Sr4SbAs (P4/mmm, No. 123), substitutional Y on the Sr site, 1 out of 16 by r2SCAN meta-GGA (remark: doubtful: the average over energy may be far from the value at the Fermi level itself, and can even change the other way) → average DOS within approximately ±0.4 eV of the Fermi level 0.488 states/eV per atom
AuSrSi (P3m1, No. 156), neutral Au-site vacancy, 54-atom supercell by r²SCAN+D4+SOC → average DOS within approximately ±0.4 eV of the Fermi level 0.488 states/eV per atom
W2Ta3N5 (Amm2, No. 38), neutral N-site vacancy (site 3 of 5), 50-atom supercell by HSE06 hybrid DFT → average DOS within approximately ±0.4 eV of the Fermi level 0.249 states/eV per atom
TaNb2MoCo12 (I4mm), neutral Nb vacancy (site 2 of 2), 32-atom cell by r2SCAN meta-GGA (remark: doubtful: the cells may be in different spin or electronic states, so their differences needn't come from the stated change) → average DOS within approximately ±0.4 eV of the Fermi level 0.672 states/eV per atom
Pd3Hf (Pm-3m, No. 221), neutral antisite Pd on the Hf sublattice, 32-atom supercell by MS-PBEl (remark: doubtful) → average DOS within approximately ±0.4 eV of the Fermi level 0.412 states/eV per atom
Au3Cu2Pd3 (Amm2, No. 38) by OFR2 → average DOS within approximately ±0.4 eV of the Fermi level 0.545 states/eV per atom
AgCu2 (I4/mmm) by PBEsol+D3(BJ) → average DOS within approximately ±0.4 eV of the Fermi level 0.289 states/eV per atom
Au2EuGe2 (Fmmm, No. 69) by DFT (PBEsol) → average DOS within approximately ±0.4 eV of the Fermi level 1.539 states/eV per atom, spin polarization near E_F 80.17 %, largest local magnetic moment (spin contribution) 6.509 Bohr magnetons
Ag3PdSr2Sb4 (P-4m2, No. 115), substitutional Ni on the Ag site (5-fold site), Ni doping level: 6.67% by N12 → average DOS within approximately ±0.4 eV of the Fermi level 0.407 states/eV per atom
Mo (Im-3m), Pd substituting for Mo, 1 in 32 by DFT-LDA (remark: doubtful) → average DOS within approximately ±0.4 eV of the Fermi level 0.715 states/eV per atom
Ni5Ta (Cmmm, No. 65) by DFT (PBEsol) → average DOS within approximately ±0.4 eV of the Fermi level 0.896 states/eV per atom
Zr3Hf4C2N5 (P1, No. 1), neutral Hf-site vacancy (site 1 of 4), 42-atom supercell by DFT (PBEsol) → average DOS within approximately ±0.4 eV of the Fermi level 0.229 states/eV per atom
Mn3VTe8, substitutional Cr on the Mn site in a sheet, 1 out of 9 by r2SCAN meta-GGA → average DOS within approximately ±0.4 eV of the Fermi level 0.386 states/eV per atom, spin polarization near E_F 64.71 %, largest local magnetic moment (spin contribution) 3.616 Bohr magnetons
PtZrHfTe6 (P3m1, No. 156), neutral Te-site vacancy (site 5 of 6), 36-atom supercell by HSE06+D3(BJ) → average DOS within approximately ±0.4 eV of the Fermi level 0.229 states/eV per atom
Mg6AuBi2 (P-62m), neutral Mg-on-Bi antisite, 27-atom cell by mBEEF → average DOS within approximately ±0.4 eV of the Fermi level 0.304 states/eV per atom
Ru2Mo2CN (Pm, No. 6), neutral antisite N on the Ru sublattice (next to 2 C and 1 N), 36-atom supercell by HSE06 hybrid DFT → average DOS within approximately ±0.4 eV of the Fermi level 0.405 states/eV per atom
NiPdY4 (C2/c, No. 15) by AM05 → average DOS within approximately ±0.4 eV of the Fermi level 1.228 states/eV per atom
Ti2PdSi2 (P4/mbm) by HISS → average DOS within approximately ±0.4 eV of the Fermi level 0.339 states/eV per atom
In3S4 (I41/amd, No. 141), substitutional Sn on the In site (6-fold site), 1 out of 12 by rev-vdW-DF2 → average DOS within approximately ±0.4 eV of the Fermi level 0.263 states/eV per atom
BaIr8P4 (P-1), Te substituting for P, 1 in 8 by DFT-LDA → average DOS within approximately ±0.4 eV of the Fermi level 0.461 states/eV per atom
discandium carbide (P-3m1, No. 164), substitutional Ge on the C site, Ge doping level: 25% by MN12-SX → average DOS within approximately ±0.4 eV of the Fermi level 0.635 states/eV per atom
cubic chromium mononitride, substitutional Hf on the Cr site, Hf doping level: 12.5% by HSE06 hybrid DFT (remark: not the ground state) → average DOS within approximately ±0.4 eV of the Fermi level 0.092 states/eV per atom, spin polarization near E_F -17.39 %, total magnetic moment per cell 20.3 Bohr magnetons, largest local magnetic moment (spin contribution) 2.627 Bohr magnetons
Ga3NiAg2La3 (P-62m, No. 189) by HSE06 hybrid DFT → average DOS within approximately ±0.4 eV of the Fermi level 0.560 states/eV per atom
Zn10Cu2Mg (P-1, No. 2), substitutional Pt on the Cu site (site 2 of 2), 1 out of 4 by BEEF-vdW → average DOS within approximately ±0.4 eV of the Fermi level 0.273 states/eV per atom